Computed values

Q: What does BEEF-vdW give for rhombohedral W2MoHf3N6 (#155)?
A: The E_form is -0.73 eV atom⁻¹.

Q: What does DFT-PBEsol give for tetragonal Cd4HgSe5 (#82)?
A: The polycrystalline shear modulus in the Voigt-Reuss-Hill approximation is 15.22 GPa, the Young's modulus (Voigt–Reuss–Hill average) is 41.58 GPa, the elastic tensor component C11 is 68.25 GPa, the elastic tensor component C12 is 41.22 GPa and the elastic tensor component C13 is 46.14 GPa.

Q: What does SevenNet-0 (machine-learned potential) give for hexagonal Ca3As2P (#189) (under uniaxial strain of +0.75% in the [0001] direction) (remark: without LO-TO splitting)?
A: The highest phonon wavenumber at q = 0 (without LO–TO splitting) is 383 cm^-1.

Task: estimate the DFT-r2SCAN result for hexagonal InY2RbS4 (#187) (ε_biax = -1% in the (11-20) plane).
Answer: static dielectric constant κ 17.0

Q: What does PET-OMat-S (machine-learned potential) give for hexagonal Zn3LaMg2 (#191)?
A: The E_form is -0.21 eV atom⁻¹.

Q: What does DFT-HSE06 give for cubic AgPt4Sr (#216)?
A: The volume per atom is 18.5 A^3/atom.

Q: What does ωB97X give for BaSr3Mg2As2P2 (Cm) (remark: doubtful: it includes the strain energy of another functional's geometry)?
A: The formation energy referenced to the Cm phases of BaSr3Mg2As4 and BaSr3Mg2P4 is -7.699 meV per atom.

Task: estimate the PET-MAD-S 1.6 (machine-learned potential) result for cubic VAlSr2O6 (#225) (remark: without LO-TO splitting).
Answer: highest phonon wavenumber at q = 0 (without LO–TO splitting) 812 cm^-1